crystal & space group & system & functional & remark & result \\
\hline
the gas-phase dissociative electron attachment e⁻ + Pt(MeCp)HMe2 → PtHMe2⁻ + MeCp & - & - & PBE0-D3(BJ)//ωB97X-D3(BJ) & not checked against measurements & 0 K thermochemical threshold energy 1.33 eV \\
reaction of the F⁻ anion with Si(OH)$_{2}$F–OSi(OH)$_{3}$ (model compound for SiO$_{2}$) that cleaves the Si–O linkage in water & - & 2 further explicit waters, etchant at 1 mol/L, associative path & r²SCAN-D4/SMD//B3LYP-D4 & this method missed its lab check & Gibbs free energy of the reactant complex relative to the separated reactants at 25 °C -33.2 kJ/mol; activation free energy from the separated reactants to the first transition state (Si–F bond formation) at 25 °C -12.5 kJ/mol; free energy of the adduct intermediate relative to the isolated reactants at 25 °C -30.9 kJ/mol; relative free energy of TS2 at 25 °C (Si-O cleavage, separated reactants taken as zero) 27.0 kJ/mol; ΔG$_{PC}$ relative to isolated reactants (T = 25 °C) -24.4 kJ/mol \\
MgO & Fm-3m & N on O's site next to N on O's site, charge -1, spin 1/2, about D2h symmetry, nucleus: Mg with 1 N at 2.09 Å and 5 O at 2.12 to 2.14 Å, 2.09 Å from the atom with the most spin, mean of 4 alike & r²SCAN on HSE06 geometries & the isotropic part lacks core polarization & ²⁵Mg Fermi contact term a$_{iso}$ 2.13 MHz; b(²⁵Mg) = (A∥ − a)/2 -0.10 MHz \\
amorphous Ga-Zn-O with Ga:Zn = 1:1 & - & O atom (bonded to 1 Ga and 2 Zn at 1.80 to 1.95 Å) (the highest in coupling of 3 such), defect-free, quenched sample 6 & LAK on r²SCAN geometries & such values missed their lab check; a learned potential made the glass & ¹⁷O QCC (C_Q) 4.53 MHz \\
N at the Σ = 19 (331)[1$\bar{1}$0] symmetric tilt boundary in face-centered cubic Cu & - & interstitial, 3.59 solute atoms per nm² & LAK + Landauer transport & the same calculation in r2SCAN missed its lab check on pure metals' clean boundaries; may not be converged & change in specific resistance relative to the clean grain boundary 0.283 fΩ m²; specific resistance 0.547 fΩ m²; mean electron reflectance 38.7 %; areal Landauer conductance 0.7085 ×10¹⁵ S/m² \\
a-InGaZnO (In:Ga:Zn = 3:2:1) & - & O atom (bonded to 2 In and 1 Ga; 3.00 Å from the defect) at an O vacancy (charge +2; the missing O was bonded to 2 In, 1 Ga and 1 Zn; nearest metals In at 2.5 Å, Zn at 2.5 Å, In at 2.6 Å, Ga at 3.1 Å and Ga at 3.1 Å) & LAK on r²SCAN geometries & such values missed their lab check; a learned potential made the glass & ¹⁷O QCC (C_Q) 5.86 MHz \\
single N atom on free-standing 1H-MoS$_{2}$ (monolayer), O_S substitutional defect on the upper face & - & at its deepest site & RPBE-D3(0) on r²SCAN+rVV10 geometries & bonds of the sheet break open & net magnetic moment 1 Bohr magnetons \\
OH-terminated α-cristobalite SiO$_{2}$(101) with 4.9 single Si-OH groups per nm² & - & band of the Si-O stretch of OH bonded to Si (mixed with the bend of OH bonded to Si; motion of the slab's own bonds; the lower in wavenumber of 2 such; 2 modes per cell) at the reacting site before the step O-MoOCl3* + H2O → O-MoOCl2(OH)* + HCl (earlier: MoOCl4 binds at O-H and loses Cl as HCl), 1.6 nm² cell & DFT-PBEsol & not checked against measurements; less sure, as it couples to atoms that were held & IR intensity per cell with the field normal to the surface 58 km/mol \\
amorphous In-Zn-O with In:Zn = 2:1 & - & O atom (neighbours In at 2.14 Å (which has 5 O), In at 2.16 Å (5 O), In at 2.30 Å (6 O), In at 2.33 Å (6 O)), defect-free, quenched sample 7, 1 eV broadening, energy scale calibrated to ZnO's measured peak & r²SCAN with half a core hole & such values missed their lab check; a learned potential made the glass & X-ray absorption onset E$_{onset}$ at the O K edge (0.25 Mb criterion) 531.29 eV; O K-edge XAS intensity-weighted average energy (IWAE, 528–548 eV) 538.05 eV; 1st peak energy in O K-XANES (of 3 peaks) 533.4 eV; O K-edge XAS peak position (peak 2 of 3) 537.0 eV; position of the 3rd of 3 oxygen K-edge X-ray absorption peaks 538.9 eV \\
(010) 180° DW in polar Pca21-phase Hf$_{0.889}$Y$_{0.056}$Nb$_{0.056}$O$_{2}$ & - & with the tetragonal pattern kept and the polar layers in register, one random arrangement of 216 sites & HSE06 on r²SCAN+rVV10 geometries & not checked against measurements; a lower form on the path isn't counted & domain-wall energy 289 mJ/m² \\
m-HfO$_{2}$(001) between two Ti$_{3}$AlC(001) contacts & - & O atom (bonded to 1 Al at 1.86 Å and 2 Hf at 2.03 to 2.08 Å; 3.1 Å from the defect's centre; 2.0 Å into the monoclinic HfO2(001) from the electrode's outer plane) at Si on Ti's site (in the electrode's outer plane) in a stack & r²SCAN ΔSCF & atoms' shifts narrowly missed their lab check; one small model of the interface; atoms move off their sites; the stack's own moments are left out; the oxide's binding energies are probably too high & Fermi-level-referenced O 1s binding energy (calibrated with one measured line) 531.13 eV \\
gas-phase abstraction Cu(P(CH3)3)(acac) + O → Cu(CH3C(O)CHC(CH2)O)(P(CH3)3) + OH & - & acac: acetylacetonate & transition-state theory with Eckart tunneling on ωB97M-V//ωB97X-D3(BJ) & not checked against measurements; overstated, as the saddle lies below the reactants; the pair may be trapped as a complex & log10 of the per-collision reaction probability at 100 °C in the high-pressure limit -0.3; log10 of the per-collision reaction probability at 200 °C in the high-pressure limit -1.0; log10 of the per-collision reaction probability at 300 °C in the high-pressure limit -1.5; log10 of the per-collision reaction probability at 400 °C in the high-pressure limit -1.9 \\
a-InGaZnO (In:Ga:Zn = 2:1:3) & - & O atom (neighbours In at 2.05 Å (which has 5 O), Zn at 2.16 Å (5 O), In at 2.28 Å (6 O), In at 2.29 Å (6 O)), defect-free, quenched sample 6 & HSE06 ΔSCF on r²SCAN geometries & not checked against measurements; a learned potential made the glass & O 1s XPS binding energy shift vs. the mean over O atoms in the defect-free film -0.57 eV \\
monoclinic ZrO$_{2}$ & P2$_{1}$/c & Hf-Y pair ($\mathrm{Hf_{Zr}}$–$\mathrm{Y_{Zr}}$), charge +1, spin 1, about C1 symmetry, nucleus: Y with 7 O at 2.17 to 2.37 Å, part of the defect, 2.37 Å from the atom with the most spin & DD-PBE0 on HSE06 geometries & - & net spin within the atom's Voronoi cell -0.006 electrons \\
rutile (TiO$_{2}$) & - & Co replacing Ti ($\mathrm{Co_{Ti}}$), net spin 1 μB at charge 0 and 2 μB at charge -1, in a metastable form at charge -1 & HISS & the same atoms are lower as another defect; a lower electronic state was found; depends on the cell's size; the host also self-traps holes; such barriers missed their lab check, and real ones can be far lower & classical hole-capture energy barrier from the crossing of the configuration-coordinate curves, initial charge -1 0.02 eV; hole capture barrier from Marcus theory (initial charge state -1) 0.03 eV \\
Dy2O3 & Ia-3 & Li on Dy's site, on the 8a site with 6 O neighbours at a mean 2.28 Å & G0W0@r²SCAN + r²SCAN relaxation energies & the host's gap may be too narrow; the carriers probably lie mostly on the host's atoms; not converged with the cell's size; not checked against measurements; 4f levels left out & ε(2+/+) − E$_{v}$ 1.32 eV \\
N_i near the a-HfO$_{2}$/a-InGaZn$_{4}$O$_{7}$ interface & - & 0.6 Å into the amorphous HfO2 from interface 2, bonded to 3 O at charge +5, bonded to 1 Hf + 1 In + 1 O + 1 Zn at charge -1 & TASK & one site in one model; includes a wider rearrangement of the stack; its depth differs with its charge; the same calculation in HSE06 missed its lab check & effective correlation energy U_eff at charge state +1 0.90 eV \\
Co(CO)$_{3}$(NO)* → Co(CO)$_{3}$* + NO* on the (110) face of CoAl, Al/Co-terminated, with 3.3 C$_{2}$H$_{5}$ nm⁻² preadsorbed & - & 0.91 nm² cell & rev-vdW-DF2 & this method missed its lab check on clean surfaces' barriers; the barrier may be too high, as the path starts above the reactants' lowest state; the program warned about an electronic state; the clean surface's value is doubtful & ΔE$_{TS}$ relative to the clean surface (gas-phase reference for both) 0.45 eV \\
surface reaction Ni(tmeda)Cl$_{2}$(a) + Al(CH$_{3}$)$_{2}$Cl(a) → Ni(tmeda)Cl(a) + Al(CH$_{3}$)$_{2}$Cl$_{2}$(a) on a slab of Al-terminated Ni$_{2}$Al$_{3}$(10$\bar{1}$1) & - & tmeda: tetramethylethylenediamine & rev-vdW-DF2 & this method puts whole depositions too far uphill & energy of reaction with all species adsorbed separately -0.29 eV \\
cubic Y$_{2}$O$_{3}$ & Ia$\bar{3}$ & Ca replacing Y ($\mathrm{Ca_{Y}}$), charge -1, on the Y site with 6 O at 2.28 Å, atom: Y with 6 O at 2.22 to 2.36 Å, 3.5 Å from the defect & HSE06 ΔSCF on r²SCAN geometries & such values missed their lab check, which had only other elements & Y 3d core-level shift relative to the same site in the perfect crystal -0.37 eV; Y 3d binding energy minus its site-averaged value in the defect-free lattice -0.40 eV \\
reaction Rh(EtCp)(cod)(g) + 30 HCOOH(g) → Rh(s) + 45 CO(g) + 51/2 H2(g) + 15 H2O(g) & - & cod: 1,5-cyclooctadiene & CCSD(T) with measured sublimation enthalpies & - & 298 K reaction enthalpy 25.69 eV \\
SrF$_{2}$ & Fm$\bar{3}$m & fluorite-type structure, in shear on (111) along [11-2], other stresses relaxed & DFT-PBEsol & past the first instability in r2SCAN & τ$_{true}$ at shear strain γ = 24.5% 8.68 GPa; τ$_{true}$ at shear strain γ = 28% 9.46 GPa; τ$_{true}$ at shear strain γ = 31.5% 9.12 GPa \\
clean AlN(0001)-2×2 with Al adatoms & - & neutral As atom on N's site, 1.00 nm² cell & r²SCAN+rVV10 & includes a rearrangement of the surface; its k-points omit Γ, so the gap may be too wide & highest occupied level of the slab (with As in the sixth atomic layer, relative to vacuum) -4.47 eV; lowest unoccupied level of the slab (with As in the sixth atomic layer, relative to vacuum) -3.00 eV \\
amorphous InGaZnO$_{4}$ surface model (OH coverage = 6.9 nm⁻²) & - & band of the O-H stretch of OH bonded to two Zn (one mode per cell) at the reacting site after the step O-H* + O-AlMe2* → (O)2AlMe* + CH4 (earlier: AlMe3 monomer binds at O-H and loses Me as CH4), 1.2 nm² cell & DFT-PBEsol & not checked against measurements; one small patch, and a learned potential made the glass; another conformer than in r2SCAN+rVV10; the product may have lower forms & IR intensity per cell with the field normal to the surface 14 km/mol \\
first transition state for cleavage of the Si-N bond in the silicon nitride cluster model Si(OH)$_{3}$-NH$_{2}$ by aqueous HF$_{2}$⁻ & - & no further explicit waters, etchant at 1 mol/L, associative path; at this point: Si-F forms & ωB97M-V/SMD//B3LYP-D4 & - & Wiberg bond order (WBO) of the silicon–nitrogen bond to the leaving group 0.81; intrinsic atomic orbital (IAO) charge on the Si center 1.87 e; leaving N atom charge (IAO) -1.06 e; Wiberg bond index of the forming Si–F bond 0.19 \\
gas-phase formation of CoHCl and SiH$_{3}$SiH$_{2}$Cl from CoCl$_{2}$ and Si$_{2}$H$_{6}$ via ligand exchange & - & - & ωB97X-D3(BJ) & - & Co–Cl interatomic distance for the bond that reacts in the first reactant 2.09 angstrom; Mayer bond order of the first reactant's reacting cobalt–chlorine bond 1.13; Hirshfeld stockholder charge of the first reactant's cobalt atom 0.44 e; length of the reacting Si–H bond in the second reactant 1.49 angstrom; Si–H Mayer bond order in the second reactant (reacting bond) 0.95; Hirshfeld charge of the reacting Si atom in the second reactant 0.2 e \\
short-circuited Pt(111)/wurtzite Al$_{0.67}$Sc$_{0.33}$N(0001)/Pt(111) capacitor & - & 8 cation planes thick, ordered alloy with zigzag chains of the rarer cation, fcc Pt strained to fit the film, abrupt single-domain model, polarized from bottom to top, with one added H atom in the layer of cation plane 5 from the bottom, one per 55 Å², neutral cell & PBEsol with a finer k-mesh on r²SCAN+rVV10 geometries & not checked against measurements & incorporation energy of the added H relative to H$_{2}$ at 0 K, uncorrected 0.42 eV \\
gaseous YCp2(SH)⁻ & - & doublet, anion of: bis(cyclopentadienyl)(sulfanyl)yttrium & ωB97X-D3(BJ) & - & highest Hirshfeld spin population on one cyclopentadienyl ligand 0.15; Hirshfeld α−β population summed over the SH ligand 0.02 \\
6-cation-layer CeO$_{2}$(100) slab (fluorite, Fm-3m) in vacuum & - & with 1 × (O replaced by 2 F) on each face per 29 Å² cell & HSE06 on r²SCAN+rVV10 geometries & not checked against measurements; the k-mesh can miss a band edge & E$_{vac}$ − E$_{CBM}$(bulk) averaged over both faces 5.17 eV \\
second intermediate in the aqueous cleavage of the Si-Si bond of SiHF-Si on an edge of a ten-atom cage cut from silicon and capped with H, as on a (100) face (a cluster model of silicon) by OH⁻ with N(CH3)4⁺ & - & 3 further explicit waters, etchant at 1 mol/L, its parts already together, associative path; at this point: with the bond broken and a new group on the center & ωB97M-V/SMD//B3LYP-D4 & - & intrinsic atomic orbital (IAO) charge on the Si center 1.28 e; leaving Si atom charge (IAO) -0.40 e; Wiberg index of the Si–O bond just formed 0.78 \\
Zn_3 on O-terminated TiN(111), O filling every site of the next N layer & - & lowest form found, unreacted with the surface & DFT-PBEsol & the same calculation in r2SCAN+rVV10 missed its lab check; an idealized termination; the flat form isn't level & binding energy per atom relative to isolated adatoms (positive = bound) 0.76 eV; ΔE for detaching one adatom to infinite separation on the surface 1.13 eV; E$_{form}$ per atom (vs. bulk metal) 0.77 eV; cluster binding energy per atom with respect to atoms in vacuum (> 0 if bound) 0.82 eV \\
bare CoO(100) & - & reaction Co(acnac)* + Hacnac(g) → Co(acnac)2* + H* (on O) (acnac = 4-iminopent-2-en-2-olate) at a top Co atom (originally bonded to 5 O), 1.42 nm² cell & r²SCAN+rVV10 & not checked against measurements; another spin state is close in energy & energy change on ligand uptake -1.88 eV \\